{"compound": "low-density amorphous InGaZnO4 (5.24 g/cm³)", "system": "O atom (bonded to 2 Ga and 1 Zn; 2.84 Å from the defect) at interstitial H (charge -1; as H on metal; nearest metals Zn at 1.6 Å, In at 2.0 Å, Ga at 2.9 Å, Ga at 3.1 Å and In at 3.3 Å)", "method": "DFT-r2SCAN", "remark": "not checked against measurements; a learned potential made the glass; usually not the lowest form at this charge; without the cell's charged background, about 0.2 eV higher per unit of positive charge; with the core hole its sign may differ", "initial-state oxygen 1s core-electron binding energy minus its mean value in the film without defects [eV]": -0.22, "initial-state O 1s core-level binding energy shift relative to the same atom in the defect-free structure [eV]": -0.22}
{"compound": "amorphous mixed oxide of indium, gallium and zinc in the atomic proportions 1:4:1", "system": "O atom (bonded to 1 In and 2 Ga; 2.44 Å from the defect) at interstitial H (charge +1; as a hydroxyl; nearest metals Ga at 2.5 Å, Zn at 2.5 Å, In at 3.0 Å, Ga at 3.4 Å and In at 3.4 Å)", "method": "DFT-r2SCAN", "remark": "not checked against measurements; a learned potential made the glass; without the cell's charged background, about 0.2 eV higher per unit of positive charge; with the core hole its sign may differ", "initial-state oxygen 1s core-electron binding energy minus its mean value in the film without defects [eV]": 0.29, "initial-state O 1s core-level binding energy shift relative to the same atom in the defect-free structure [eV]": 0.04}
{"compound": "amorphous mixed oxide of indium, gallium and zinc in the atomic proportions 1:1:4", "system": "O atom (bonded to 1 In and 3 Zn; 3.40 Å from the defect) at an O vacancy (charge 0; the missing O was bonded to 1 In, 1 Ga and 1 Zn; nearest metals Ga at 1.4 Å, In at 1.8 Å, Zn at 2.5 Å, In at 3.5 Å and In at 3.5 Å)", "method": "DFT-r2SCAN", "remark": "not checked against measurements; a learned potential made the glass; with the core hole its sign may differ", "initial-state oxygen 1s core-electron binding energy minus its mean value in the film without defects [eV]": -0.01, "initial-state O 1s core-level binding energy shift relative to the same atom in the defect-free structure [eV]": 0.00}
{"compound": "amorphous mixed oxide of indium, gallium and zinc in the atomic proportions 2:1:3", "system": "O atom (bonded to 1 Ga and 2 Zn; 2.82 Å from the defect) at an O vacancy holding one H (charge +1; as H on metal; the missing O was bonded to 2 In, 1 Ga and 1 Zn; nearest metals In at 2.1 Å, In at 2.3 Å, Ga at 2.3 Å, Zn at 3.0 Å and Zn at 3.4 Å)", "method": "DFT-r2SCAN", "remark": "not checked against measurements; a learned potential made the glass; without the cell's charged background, about 0.2 eV higher per unit of positive charge; with the core hole its sign may differ", "initial-state oxygen 1s core-electron binding energy minus its mean value in the film without defects [eV]": 0.25, "initial-state O 1s core-level binding energy shift relative to the same atom in the defect-free structure [eV]": 0.08}
{"compound": "amorphous mixed oxide of indium, gallium and zinc in the atomic proportions 2:1:1", "system": "O atom (bonded to 2 In and 1 Ga; 3.00 Å from the defect) at an O vacancy (charge 0; the missing O was bonded to 3 In and 1 Ga; nearest metals In at 1.8 Å, Ga at 1.9 Å, In at 2.6 Å, In at 3.4 Å and In at 3.6 Å)", "method": "DFT-r2SCAN", "remark": "not checked against measurements; a learned potential made the glass; with the core hole its sign may differ", "initial-state oxygen 1s core-electron binding energy minus its mean value in the film without defects [eV]": 0.46, "initial-state O 1s core-level binding energy shift relative to the same atom in the defect-free structure [eV]": 0.45}